rev-vdW-DF2 gives adsorbed CH3 on Mo(110) with preadsorbed Br at 6.2 atoms/nm² (1.12 nm² of surface per periodic cell) a Bader charge on the adsorbate (net) of -0.47 e, a work function shift upon adsorption of -0.06 eV and a highest adsorbate normal-mode frequency (harmonic approximation) of 2856 cm⁻¹. rev-vdW-DF2 predicts that adsorbed CHCHCHC on Ru(0001) with preadsorbed O at 9.8 atoms/nm² (1.02 nm² of surface per periodic cell) has a Bader charge on the adsorbate (net) of -0.48 e, a work function shift upon adsorption of -0.76 eV and a highest adsorbate normal-mode frequency (harmonic approximation) of 3080 cm⁻¹. r²SCAN+rVV10 gives HfCl4 adsorbed on amorphous SiO2 with 4.1 OH per nm² (coverage 0.69 per nm², intact) (remark: distant slab atoms move, so it may depend on the cell's size; one small patch, and a learned potential made the glass; the surface is metastable, as it has a lower form) a Bader charge on the adsorbate (net, positive for electron loss) of -0.04 e and a VL shift upon adsorption of 0.83 eV. rev-vdW-DF2 predicts that CH2CHC adsorbed on Si-terminated tetragonal MoSi2(112) has a Bader charge on the adsorbate (net) of -2.16 e, a work function change upon adsorption at one adsorbate per 1.24 nm² of -0.26 eV and a highest adsorbate normal-mode frequency (harmonic approximation) of 3031 cm⁻¹. r²SCAN+rVV10 predicts that SiMeCl3 adsorbed on bare C54-TiSi2(001) (not dissociated, surface concentration 0.64E14 cm-2) (remark: the thin slab distorts; the surface is metastable, as it has a lower form; at best metastable, as a reacted form is lower in r2SCAN+rVV10) has a Bader charge on the adsorbate (net, positive for electron loss) of -0.09 e and a Δφ upon adsorption of -0.41 eV. rev-vdW-DF2 gives CH2CHCH2 on CH3C-precovered Ir(111) (3.7 CH3C/nm²) (1.61 nm² of surface per periodic cell) a Bader charge on the adsorbate (net) of -0.11 e, a work function shift upon adsorption of -0.23 eV and a highest adsorbate normal-mode frequency (harmonic approximation) of 3085 cm⁻¹. rev-vdW-DF2 predicts that cyclo[CH2CHCHCHCHCH] adsorbed on Rh(111) precovered with 7.9 CO per nm² (1.01 nm² of surface per periodic cell) has a Bader charge on the adsorbate (net) of 0.23 e, a work function shift upon adsorption of -0.95 eV and a highest adsorbate normal-mode frequency (harmonic approximation) of 3115 cm⁻¹. r²SCAN+rVV10 gives HNMe2 adsorbed on Si(100)-(2×1), with one NH2 and one H on each dimer, and every NH2 on the same side of the row (coverage 0.85 per nm², intact) a Bader charge on the adsorbate (net, positive for electron loss) of 0.01 e and a VL shift upon adsorption of -0.12 eV. r²SCAN+rVV10 gives Si(nPr)(OMe)3 adsorbed on β-Si3N4(0001) with 6.0 NH2 and 6.0 NH per nm² (not dissociated, surface concentration 0.67E14 cm-2) a Bader charge on the adsorbate (net, positive for electron loss) of -0.01 e and a VL shift upon adsorption of -0.30 eV. rev-vdW-DF2 predicts that Al(C2H5)Cl on Al/Ni-terminated NiAl(110) has a Bader charge on the adsorbate (net) of 0.30 e, a work function change upon adsorption at one adsorbate per 0.94 nm² of -0.13 eV and a highest adsorbate normal-mode frequency (harmonic approximation) of 2973 cm⁻¹. r²SCAN+rVV10 gives SiMe2(NMe2)2 adsorbed on fluorinated α-Al2O3(0001), with 15.3 bridging F per nm² (not dissociated, surface concentration 0.73E14 cm-2) a Bader charge on the adsorbate (net, positive for electron loss) of 0.03 e and a VL shift upon adsorption of -0.10 eV. r²SCAN+rVV10 predicts that Al(NEt2)3 adsorbed on bare Cu(111) (not dissociated, surface concentration 0.67E14 cm-2) has a Bader charge on the adsorbate (net, positive for electron loss) of 0.16 e and a Δφ upon adsorption of -1.08 eV. r²SCAN+rVV10 predicts that AlMeCl2 adsorbed on bare anatase TiO2(101) (not dissociated, surface concentration 0.86E14 cm-2) has a Bader charge on the adsorbate (net, positive for electron loss) of 0.14 e and a VL shift upon adsorption of 0.31 eV. rev-vdW-DF2 gives SiHI2* on NiSi(010) (Ni/Si termination, cell with b < a < c) (remark: a bond is so stretched that an adsorbate may be little more than its pieces; some starts fell apart, so it may be short-lived) a Bader charge on the adsorbate (net) of -0.04 e, a work function change upon adsorption at one adsorbate per 1.16 nm² of -0.30 eV and a highest adsorbate normal-mode frequency (harmonic approximation) of 2094 cm⁻¹. r²SCAN+rVV10 predicts that W(CO)6 adsorbed on fluorinated monoclinic HfO2(-111), with 18.3 F per nm² (coverage 0.76 per nm², intact) (remark: the surface is metastable, as it has a lower form; a bond of the surface opens) has a Bader charge on the adsorbate (net, positive for electron loss) of 0.06 e and a VL shift upon adsorption of -0.55 eV. rev-vdW-DF2 predicts that Ta(HBr)(NH)/ε-TaN(10-11) (N-terminated surface) has a Bader charge on the adsorbate (net) of -0.23 e, a work function change upon adsorption at one adsorbate per 1.12 nm² of -0.79 eV and a highest adsorbate normal-mode frequency (harmonic approximation) of 3329 cm⁻¹. rev-vdW-DF2 gives Al(N(CH3)2) adsorbed on Al-terminated θ-CuAl2(001) a Bader charge on the adsorbate (net) of -0.25 e, a work function change upon adsorption at one adsorbate per 1.46 nm² of -0.31 eV and a highest adsorbate normal-mode frequency (harmonic approximation) of 2996 cm⁻¹. r²SCAN+rVV10 predicts that atomic Cl adsorbed on amorphous Ta2O5 with 4.7 OH per nm² (coverage 0.79 per nm²) (remark: one small patch, and a learned potential made the glass; the surface is metastable, as it has a lower form) has a Bader charge on the adsorbate (net, positive for electron loss) of -0.68 e, a VL shift upon adsorption of 0.61 eV and an absolute Hirshfeld spin moment of the adsorbate of 0.00 μ_B. rev-vdW-DF2 gives Co(CO)2 on Al/Co-terminated CoAl(110) a Bader charge on the adsorbate (net) of -1.17 e, a work function change upon adsorption at one adsorbate per 0.91 nm² of 0.27 eV and a highest adsorbate normal-mode frequency (harmonic approximation) of 1762 cm⁻¹. r²SCAN+rVV10 predicts that Co(CO)3(NO) adsorbed on bare W(110) (coverage 0.88 per nm², intact) has a Bader charge on the adsorbate (net, positive for electron loss) of -3.14 e and a Δφ upon adsorption of 0.28 eV. rev-vdW-DF2 predicts that surface-bound OSiO on silicon-terminated TaSi2(10-12) has a Bader charge on the adsorbate (net) of -1.74 e, a work function change upon adsorption at one adsorbate per 1.53 nm² of -0.12 eV and a highest adsorbate normal-mode frequency (harmonic approximation) of 638 cm⁻¹. r²SCAN+rVV10 gives Hf(OEt)4 adsorbed on Si0.5Ge0.5(100)-(2×1), with one H on each dimer atom (not dissociated, surface concentration 0.41E14 cm-2) (remark: one random arrangement of the alloy; at best metastable, as a reacted form is lower in r2SCAN+rVV10) a Bader charge on the adsorbate (net, positive for electron loss) of -0.04 e and a VL shift upon adsorption of -0.26 eV. r²SCAN+rVV10 predicts that TaF5 on an isolated monolayer of MoS2 (not dissociated, surface concentration 0.72E14 cm-2) has a Bader charge on the adsorbate (net, positive for electron loss) of -0.10 e and a VL shift upon adsorption of 0.24 eV.